Calculated properties

According to DFT (r2SCAN), a substitutional Er impurity at the Ge site in GeSi3 (P-4m2) (chemically ordered alloy) (remark: this charge state isn't settled; may be far off, from a poor partition) has a Bader charge of the Er atom (defect charge +1) of 1.49 e. At the DFT (PBEsol) level, wurtzite GaN with B on 4.17% of the cation sites ((0001) film at 0% biaxial strain, one quasi-random Ga46B2N48 cell) (remark: not checked against measurements) shows an electromechanical coupling kt² of 1.3 %. According to harmonic transition-state theory on RPBE//rev-vdW-DF2, the reaction Ir(MeCp)(cod)* + O* → Ir(cod)* + cyclo[C(CH3)(O)CHCHCHCH]* on Ir(211) precovered with 7.7 O per nm² (1.82 nm² cell, cod: 1,5-cyclooctadiene) (remark: an adsorbed state may be short-lived; the path may rise further; the barrier may be too low, as DFT didn't follow the whole path; only an estimate, as no saddle converged; may be too fast, as any rise to the separated fragments isn't counted) has a log10 of the forward rate constant in s⁻¹ (200 °C, per site at unit coverages) of -32.7, a log10 of the forward rate constant in s⁻¹ (300 °C, per site at unit coverages) of -25.2 and a log10 of the forward rate constant in s⁻¹ (400 °C, per site at unit coverages) of -19.9. At the HSE06 ΔSCF on r2SCAN geometries level, a complex of a substitutional Ge impurity at the Si site and a substitutional Mg impurity at the Si site in low quartz (silicon(IV) oxide) (charge -2, atom: Mg with 4 O at 1.88 to 1.92 Å, part of the defect) (remark: such values missed their lab check, which had only other elements; the frozen core may make Mg's shifts 10 to 20% too large) shows a core-level Mg 2p binding-energy shift (relative to Mg on Si's site at charge -2) of 0.10 eV. At the r2SCAN with a full core hole level, an O atom (neighbours Zn at 1.97 Å (which has 4 O), Zn at 2.08 Å (5 O), In at 2.12 Å (5 O), In at 2.21 Å (6 O)) in amorphous phase of In-Ga-Zn-O with 4:1:1 cation stoichiometry (pristine structure from quench run 4, 1 eV line broadening, absolute energy scale set by the measured peak of ZnO) (remark: not checked against measurements; a learned potential made the glass) shows a peak cross-section of the O K-edge absorption (1st of 2 peaks) of 1.02 Mb and a peak cross-section of the O K-edge absorption (2nd of 2 peaks) of 1.04 Mb. At the HSE06 (relaxed in HSE06) + transition-state theory with r2SCAN prefactors level, interstitial H in amorphous In-Ga-Zn-O with an In:Ga:Zn atomic ratio of 3:2:1 (174-atom cell, configuration 5) (remark: a learned potential made the glass; the activation energy is too high, to judge by measurements) shows an activation energy of the defect's diffusivity (charge +1, 100 to 400 °C) of 0.93 eV and a log10 of the diffusivity's Arrhenius prefactor in cm²/s (charge +1, 100 to 400 °C) of -2.2. According to r2SCAN+rVV10, the reaction Hf(MeCp)2Me(OMe) → Hf(MeCp)2(OMe)* + Me* (Hf(MeCp)2Me(OMe) = methoxo(methyl)bis(methylcyclopentadienyl)hafnium) at a full inhibitor layer of pyridine (bound by pyridine → C5H4N* + ½ H2; 4.7 per nm²), less one molecule per cell, on bare copper(111) (simulation cell cross-section 1.48 nm²) (remark: not checked against measurements; a product has no bond to the surface, and might desorb) has a reaction energy (from the separated reactants to the adsorbed products) of 0.28 eV. According to r2SCAN+rVV10, the (010) 180° domain wall in orthorhombic Pca21 Hf0.375Zr0.625O2 (tetragonal pattern flipped at the wall, polar layers unshifted, local structure as in the Pbca phase, one random solid-solution snapshot, N = 168 sites) (remark: not checked against measurements) has a wall energy of -30 mJ/m² and a mean barrier for the wall to move one step, held flat (with oxygen crossing the cation plane) of 230 mJ/m². According to r2SCAN+rVV10, bis(ethylcyclopentadienyl)ruthenium adsorbed on a full inhibitor layer of butylamine (bound by BuNH2 → C4H10N* + ½ H2; 5.6 per nm²) on bare TiN(100) (1.78 nm² cell) (remark: its electronic state is in doubt) has a shortest distance from the molecule's H to an inhibitor's C of 2.62 Å, a height of the precursor's Ru above the undisturbed layer's top heavy atom of 4.4 Å and a net Bader charge of the adsorbed molecule of 0.00 e. At the hybrid DFT (HSE06) level, Al on Zr's site in monoclinic ZrO2 (P21/c) (net spin 1 μB at charge 0 and 0 μB at charge -1) (remark: the same atoms are lower as another defect; from an extrapolated curve; such values missed their lab check) shows a relaxation energy (charge 0, from the geometry of charge -1) of 1.18 eV and a Huang Rhys factor (charge 0, from the geometry of charge -1) of 29. According to r2SCAN+rVV10, the etch step H(g) → H (on the site's own Si), with the surface's Ge-Si parted (the first reaction of H• near the Si-Si back bond of (*Ge)(*Si)(*SiH)SiH; Ge in place of one of the site's Si neighbours) on Si(100)-(2×1), with one H on each dimer atom (1.18 nm² cell) (remark: not checked against measurements) has a reaction energy (from the separated reactants to the product) of -1.13 eV. According to rev-vdW-DF2//r2SCAN+rVV10, the reaction HCl(g) → Cl(surface) + 1/2 H2(g) on clean NiAl(110) surface after uptake of 1.1 Cl atoms/nm² (0.92 nm^2 surface supercell) (remark: r2SCAN+rVV10 missed its lab check) has a mean reaction energy (from zero up to this coverage) of -0.99 eV. At the DFT (r2SCAN) level, one Ga interstitial in organosilicate glass (SiCOH) with one CH3 per Si (EF at midgap) (remark: not checked against measurements; the glass is a bond-switching model) shows a most stable charge state of 1 e. At the hybrid DFT (HSE06) level, a substitutional Er impurity at the Ge site in zinc blende GeSi (F-43m) (remark: not checked against measurements) shows a highest stable charge of 1 e and a lowest stable charge of -1 e. According to PBE0-D3(BJ)//ωB97X-D3(BJ), the gas-phase dissociative ionization e⁻ + PtMe(cod) → Pt(cod)⁺ + CH3 + 2 e⁻ (cod: 1,5-cyclooctadiene) (remark: not checked against measurements) has a thermochemical threshold energy at 0 K of 8.54 eV. At the DD-r2SCAN level, a complex of a vacant O site and H in an interstitial position in sapphire (aluminum(III) oxide) (lowest-energy configuration for each charge state) (remark: not checked against measurements) shows a relaxation volume (charge -3, Fermi level at the valence band top) of 15.5 Å³, a relaxation volume (charge -3, Fermi level at the conduction band bottom) of -8.7 Å³, a slope of the formation energy with tensile biaxial strain in the (001) plane (charge -3, Fermi level at the valence band top) of -717 meV/%, a slope of the formation energy with tensile strain under uniaxial stress along [100] (charge -3, Fermi level at the valence band top, minimum over orientations) of -402 meV/% and a slope of the formation energy with tensile strain under uniaxial stress along [100] (charge -3, Fermi level at the valence band top, maximum over orientations) of -70 meV/%. At the PBEsol on HSE06 geometries level, a complex of a substitutional N impurity at the O site and a substitutional N impurity at the O site in monoclinic gallium sesquioxide (charge -1, spin 1/2, on the O site with 3 Ga at a mean 1.87 Å and the O site with 3 Ga at a mean 1.87 Å, about C2h symmetry, nucleus: Ga with 1 N at 1.85 Å and 3 O at 1.85 to 1.88 Å, 1.85 Å from the atom with the most spin, mean of 4 alike) (remark: this charge is never the stable one; the isotropic part lacks core polarization) shows an isotropic ⁶⁹Ga hyperfine coupling a of -75.6 MHz and an axial ⁶⁹Ga hyperfine coupling b (A∥ = a + 2b) of 2.74 MHz. According to ωB97M(2) with measured sublimation enthalpies and rev-vdW-DF2's formation energy of the solid, the reaction CoH(PF3)4(g) + 1/2 Si2Cl6(g) + H2(g) → CoSi(s) + 4 PF3(g) + 3 HCl(g) (remark: the same calculation in ωB97M-V missed its lab check) has a reaction enthalpy at 298 K of 4.97 eV. At the HSE06 on r2SCAN+rVV10 geometries level, vacancy-compensated Ni-doped HfO2 (monoclinic, P21/c) with 9.38% Ni on cation sites and 4.69% vacancies on O sites (fully relaxed Hf29Ni3O61 supercell, one special quasi-random structure) (remark: not checked against measurements) shows a highest filled level relative to the polar Pca21 phase's (aligned at the anions) of -0.12 eV and a lowest empty level relative to the polar Pca21 phase's (aligned at the anions) of 0.14 eV. According to binary-encounter-Bethe (BEB) theory on Hartree-Fock orbitals with an ωB97M-V threshold, gaseous SnMe2(CF3) (name: dimethyl(trifluoromethyl)tin) (remark: not checked against measurements) has a total electron-impact ionization cross section at 10 eV of 0.293 Å², a total electron-impact ionization cross section at 12 eV of 0.680 Å², a total electron-impact ionization cross section at 15 eV of 1.57 Å², a total electron-impact ionization cross section at 20 eV of 3.96 Å², a total electron-impact ionization cross section at 30 eV of 8.20 Å² and a total electron-impact ionization cross section at 50 eV of 12.1 Å². According to r2SCAN-D4//ωB97X-D3(BJ), the OCH2CF3⁻ + TaCl4 fragmentation channel in DEA to gaseous TaCl4(OCH2CF3) (remark: not checked against measurements) has a thermochemical threshold energy at 0 K of 1.63 eV. At the CCSD(T)//ωB97X-D3(BJ) level, the process IrS2(g) + e⁻ → IrS(g) + S⁺(g) + 2e⁻ (remark: not checked against measurements; some of this molecule's thresholds have a large triples correction) shows a thermochemical threshold energy at 0 K of 14.33 eV. According to transition-state theory on optB88-vdW//r2SCAN+rVV10, the reaction N-H* + HfCp2Me2 → N-Hf(C5H5)2Me* + CH4 (HfCp2Me2 = bis(cyclopentadienyl)dimethylhafnium) on amorphous Si3N4 with 4.3 NH2 and 4.3 NH per nm² (1.16 nm² cell, gas at 10 Pa) (remark: not checked against measurements; its edge-sharing tetrahedra may be unusually reactive; one patch of a glass that a learned potential made; the slab has a lower form) has a Arrhenius activation energy of desorption of the gaseous product (250 °C) of 0.15 eV and a log10 of the rate constant of desorption of the gaseous product in s⁻¹ (250 °C) of 12.1. According to hybrid DFT (HSE06), B1 zirconium(III) nitride (remark: not checked against measurements) has a ballistic conductance per area (across the (001) plane) of 1.05 ×10¹⁵ S/m², a ballistic conductance per area (across the (110) plane) of 1.13 ×10¹⁵ S/m², a ballistic conductance per area (across the (111) plane) of 1.16 ×10¹⁵ S/m² and a ballistic conductance per area (mean over all planes) of 1.11 ×10¹⁵ S/m².